First-principles data

compound	symmetry	theory	remark	alloy formation enthalpy from the Pnma parent compounds LiMnAsO4 and LiFeAsO4 [meV per atom]
Fe3MnLi4As4O16	Pm	WC	not the ground state; doubtful: it includes the strain energy of another functional's geometry	1.615